First-principles data

## PdSiTe3 (C2/m)
r2SCAN+rVV10 results
mean atoms-in-molecules (AIM) basin volume for Pd: 22.5 Å3
mean atoms-in-molecules (AIM) basin volume for Si: 16.4 Å3
mean atoms-in-molecules (AIM) basin volume for Te: 36.7 Å3

## C8H7BF3K (Pca21)
r2SCAN+rVV10 results
mean atoms-in-molecules (AIM) basin volume for K: 19.6 Å3
mean atoms-in-molecules (AIM) basin volume for B: 1.4 Å3
mean atoms-in-molecules (AIM) basin volume for C: 12.0 Å3
mean atoms-in-molecules (AIM) basin volume for H: 6.7 Å3
mean atoms-in-molecules (AIM) basin volume for F: 15.6 Å3